{"formula": "FeGe16Si6O44(PO4)", "sg": "P1", "xc": "DFT (r2SCAN)", "ΔE vs. competing phases [meV per atom]": 60}
{"formula": "La4Cu3WO12", "sg": "P2_1/c", "xc": "a learned potential, on a structure that the potential relaxed and DFT didn't", "V_MLIP (MLIP-relaxed geometry, not DFT-relaxed) [Å³/atom]": 12.71, "E_f (MLIP energy and geometry, not DFT-relaxed) [eV atom⁻¹]": -2.623, "MLIP energy above competing phases (MLIP-relaxed structure, no DFT relaxation) [meV per atom]": 31}
{"formula": "Ba2AlSe3", "sg": "R-3c", "xc": "r2SCAN+rVV10", "calculated band gap Eg [eV]": 1.9}
{"formula": "Mg3B2N4", "sg": "I213", "case": "Zn on Mg's site", "xc": "the study of a defect (r2SCAN, against HSE06's band edges, with one trapped carrier's self-interaction removed)", "formation energy of the defect with the Fermi level at mid-gap, under growth conditions that favour it [eV]": 1.14}
{"formula": "Cd5Fe6O14", "sg": "Cmc2_1", "xc": "DFT (r2SCAN)", "largest atomic magnetic moment [μB]": 3.59, "magnetization [T]": 0.00, "energy gain of the FM state over the most stable alternative spin configuration [meV per magnetic atom]": -234}
{"formula": "Sr2Ag5Sn3", "sg": "Ibam", "case": "(010) surface", "xc": "DFT (r2SCAN)", "electron work function [eV]": 3.9}
{"formula": "Ca3GeI2", "sg": "C2/m", "xc": "r2SCAN+rVV10", "net magnetic moment μ [μB/atom]": 0.0}
{"formula": "Zr3Sb", "sg": "P42/n", "case": "(100) surface", "xc": "DFT (PBEsol)", "surface energy [J/m2]": 1.7}
{"formula": "ordered Ba0.5Sr0.5Be2N2", "sg": "P4/mbm", "xc": "hybrid DFT (HSE06)", "calculated band gap Eg [eV]": 2.6}
{"formula": "CrMoO4", "sg": "Cmmm", "xc": "r2SCAN+U", "modulus of rigidity [GPa]": 121, "Young's modulus (Y) [GPa]": 311}
{"formula": "RaB2O4(0 0 1)", "sg": "C2/m", "xc": "r2SCAN+rVV10", "surface energy [J/m2]": 0.5}
{"formula": "alpha-Gd2Si2O7", "xc": "DFT (r2SCAN)", "modulus of rigidity [GPa]": 52, "Young's modulus (Y) [GPa]": 137}
{"formula": "Nd2MgGeO6", "sg": "P21/c", "xc": "hybrid DFT (HSE06)", "calculated density [g/cm³]": 6.96, "ΔE vs. competing phases [meV per atom]": -2}
{"formula": "Li15CuAl16O32", "sg": "P2", "xc": "hybrid DFT (HSE06)", "enthalpy of formation [eV atom⁻¹]": -2.8}
{"formula": "LiMgOF", "sg": "P4/nmm", "xc": "hybrid DFT (HSE06)", "calculated lowest direct bandgap [eV]": 7.33}
{"formula": "ThTcGaH2(1 1 2)", "sg": "Cmcm", "xc": "RPBE", "non-dissociative N2 adsorption energy with the RPBE functional [eV]": -0.66}
{"formula": "WP2", "sg": "Cmc2_1", "xc": "r2SCANh", "enthalpy of formation [eV atom⁻¹]": -0.4}
{"formula": "AlTe", "sg": "C2/m", "xc": "HSE06+D3", "calculated band gap Eg [eV]": 1.8}
{"formula": "Ra2SrTi2O7", "sg": "I4/mmm", "case": "(001) surface", "xc": "DFT (r2SCAN)", "E_vac − E_VBM (semilocal DFT) [eV]": 2.98, "χ (semilocal DFT) [eV]": 0.65}
{"formula": "Cs3Cu3Mg2CdTe6", "sg": "F222", "xc": "HSEsol", "calculated band gap Eg [eV]": 2.5}
{"formula": "TaW4", "sg": "I4/m", "xc": "DFT (r2SCAN)", "K0 [GPa]": 296}
{"formula": "Ba24IrSb7(BO3)8(10-13)", "sg": "P-3m1", "xc": "DFT (r2SCAN)", "remark": "may be polar", "surface energy [J/m2]": 0.7}
{"formula": "FeB3", "sg": "P21/m", "xc": "the RPA on the rivals' mixture (on r2SCAN's orbitals)", "energy relative to the competing phase assemblage in the random-phase approximation [meV per atom]": 46}
{"formula": "CaTi2O5", "sg": "Cmmm", "xc": "hybrid DFT (HSE06)", "calculated lowest direct bandgap [eV]": 3.44, "calculated density [g/cm³]": 4.02, "ΔE vs. competing phases [meV per atom]": 113}